Simulation summary

| crystal | case | method | remark | mean number of cations bound to N | mean bond length of N [Å] | mean Bader charge of N [e] | shortest distance from O vacancy to N [Å] | shortest distance from N to N [Å] | mean change in the bond vectors far from the dopants [Å] |
|---|---|---|---|---|---|---|---|---|---|
| m-ZrO$_2$ ($\bar{1}$11) slab in vacuum (P21/c, 6 cation layers) | bare, doped with 2 N for O and 1 O vacancy per 44 Å² cell, dopants in the second cation layer | r2SCAN+rVV10 | not checked against measurements | 4 | 2.140 | -1.68 | 2.23 | 3.72 | 0.01 |